First-principles data

Crystal  Space group  System  Functional  Result
SnTaS3Se  -  freestanding sheet  rSCAN  average DOS within approximately ±0.2 eV of the Fermi level 0.373 states/eV per atom
VN  P63/mmc  -1% biaxial strain in the (0001) plane  PET-OMat-S (machine-learned potential)  lowest optical phonon frequency at Γ (imaginary shown as negative) 269.8 cm-1